DFT results

## In3P2As in #9, under uniaxial strain of +1% in the [001] direction, other dimensions fixed
PBE0@PBE results
theoretical band gap: 1.52 eV

## A15 Cr3Ge, -1% axial strain in the [110] direction
LDA results
theoretical band gap: 0.00 eV
measured: unstrained Cr3Ge (A15, Pm-3n): band gap 0 eV (a metal, no gap)

## SnPtS2Se2 in #6
r²SCAN+D3(BJ) results
directionally averaged hole effective mass (harmonic mean): 0.547 m₀

## Al3AsSb2 in #156
PBEsol results
directionally averaged hole effective mass (harmonic mean): 0.181 m₀
Hill shear modulus: 31.17 GPa
Young's modulus E in the Hill approximation: 79.33 GPa
single-crystal elastic constant C11: 104.3 GPa
single-crystal elastic constant C12: 36.54 GPa

## Ta2NbCo9 in #164
LDA results
theoretical band gap: 0.00 eV

## RbCsCuBr4 in #119
HSE06 results
theoretical band gap: 1.99 eV

## ZrTe2 in #194
PBE+D3(BJ) results
V/N: 29.5 Å^3/atom

## ordered Sn0.75Si0.25C in #215, (001) plane strained biaxially by +1%
RPBE results
directionally averaged hole effective mass (harmonic mean): 0.501 m₀
strain energy per atom: 2.369 meV per atom
mean in-plane stress σ∥ (positive = tensile): 2.430 GPa